Formula	System	Method	Remark	⁶⁷Zn quadrupolar coupling constant C_Q [MHz]
amorphous InGaZnO₄ generated with a cooling rate of 270 K/ps	Zn atom (bonded to 4 O; to 5 O without the defect; 2.59 Å from the defect) at an O vacancy (charge 0; the missing O was bonded to 1 In, 2 Ga and 1 Zn; nearest metals In at 1.2 Å, Ga at 1.7 Å, Ga at 2.3 Å, Zn at 2.6 Å and In at 3.6 Å)	HSE06 on r²SCAN geometries	such values missed their lab check; a learned potential made the glass	19.8